DFT results

Task: estimate the r2SCAN+rVV10 result for P4/nmm LaSF(001) on P21/c XeF4(10-2).
Answer: work of separation 0.60 J/m², shortest distance across 2.17 Å and interface dipole -0.81 eV

Task: estimate the DFT (r2SCAN) result for GaN(0001) with a ScPd2Ga overlayer.
Answer: interface energy 1.50 J/m²

Q: What does DFT (r2SCAN) give for OsO2 on AlN(0001)?
A: The interface energy is -4.02 J/m².

Q: What does DFT (r2SCAN) give for a GaN channel with an amorphous Lu0.7Sn0.3O1.65 dielectric (remark: a learned potential made the glass)?
A: The insulator density is 8.454 g/cm³ and the insulator's optical permittivity is 3.788.

Task: estimate the dielectric-dependent PBE0 result for a monolayer WSe2 channel with an amorphous B0.6Al0.4O1.5 dielectric (remark: a learned potential made the glass; this method failed its lab check).
Answer: calculated insulator gap 8.820 eV

Task: estimate the a dielectric-dependent hybrid + spin-orbit coupling result for β-Al0.5In0.25Ga1.25O3/β-Ga2O3 on β-Ga2O3(001) (remark: this method failed a lab check: barrier for holes).
Answer: hole barrier from the first layer into the second 0.067 eV

Task: estimate the r2SCAN+rVV10 result for Pnma GeSe(100) on F-43m InSb(110).
Answer: work of separation 0.27 J/m², shortest distance across 3.14 Å and interface dipole 0.25 eV

Task: estimate the r2SCAN+rVV10 result for rhombohedral Y2C(0001)/rhombohedral AlF3(0001).
Answer: shortest distance across 2.27 Å and interface dipole -1.48 eV

Q: What does r2SCAN+rVV10 give for face-centered cubic Au(111)/trigonal CaI2(0001) (remark: this method failed a lab check: work of separation)?
A: The work of separation is 0.36 J/m².

Task: estimate the r2SCAN+rVV10 result for Cu(111) on MgTiO3(10−14) (ilmenite structure).
Answer: spacing 1.65 Å

Q: What does r2SCAN+rVV10 give for I41/amd Sn(110) on P6322 CaTa4O11(10-12) (remark: this method failed a lab check: work of separation)?
A: The work of separation is 0.62 J/m².

Task: estimate the r2SCAN+rVV10 result for Ga(010) deposited on CrB-type VB(111).
Answer: work of separation 2.75 J/m², work of adhesion (at most twice the metal's surface energy) 2.64 J/m², contact angle 0 degrees and spacing 1.68 Å

Task: estimate the r2SCAN+rVV10 with HSE06 band edges result for the monolayer MoSSe (S side down)/Pt(100) interface (remark: this method failed a lab check: a barrier's change between two contacts, against spectra).
Answer: electron barrier 0.79 eV and hole barrier 1.157 eV

Task: estimate the r2SCAN+rVV10 result for Ag(111) deposited on GeO2(101) (rutile type).
Answer: spacing 2.18 Å

Task: estimate the r2SCAN+rVV10 with HSE06 band edges result for orthorhombic perovskite NaMgF3(001) with a rhombohedral Ba3W2O9(11-23) overlayer.
Answer: valence offset (film less substrate) 2.41 eV and conduction offset (film less substrate) -2.27 eV

Q: What does r2SCAN+rVV10 with HSE06 band edges give for cubic Ag2O(100) with a M-fergusonite PrNbO4(110) overlayer (remark: 4f levels left out)?
A: The valence offset (film less substrate) is -1.57 eV and the conduction offset (film less substrate) is 2.64 eV.

Q: What does DFT (r2SCAN) give for germanium replacing silicon at the interface between TiSi(111) and Si(001) (1.12 × 10¹⁴ atoms per square centimeter) (remark: an idealized interface; this method failed its lab check)?
A: The segregation energy (from the interior of Si) is -0.12 eV, the segregation energy (from the interior of TiSi) is -0.45 eV, the partition energy (inside TiSi less inside Si) is 0.33 eV and the shift of the electron barrier (doped less clean) is -0.01 eV.

Q: What does r2SCAN+rVV10 give for MgCu2-type HfMo2(111)/triclinic CaGe2O5(010)?
A: The shortest distance across is 2.04 Å and the interface dipole is -0.63 eV.

Q: What does DFT (r2SCAN) give for GaP(001) with a Hf2Ni overlayer?
A: The interface energy is -0.39 J/m².

Q: What does r2SCAN+rVV10 with HSE06 band edges give for cubic Cs2PtCl6(110) with a yellow TlI(010) overlayer?
A: The valence offset (film less substrate) is 2.35 eV.

Q: What does r2SCAN+rVV10 give for orthorhombic TiSi(210)/cubic HfN(100)?
A: The work of separation is 1.99 J/m², the shortest distance across is 2.17 Å and the contact potential is 2.29 eV.

Task: estimate the r2SCAN with HSE06 band edges result for α-Ga2O3(0001) with an Y5Si3 overlayer (remark: this method failed its lab check).
Answer: electron barrier -0.24 eV and hole barrier 4.86 eV

Task: estimate the DFT (r2SCAN) result for β-Ga2O3(001) with a Ni2B overlayer.
Answer: interface energy 1.95 J/m²

Q: What does r2SCAN+rVV10 give for the monolayer GaSe/Cd(10-10) interface?
A: The change of vacuum level on adding the sheet is -0.094 eV.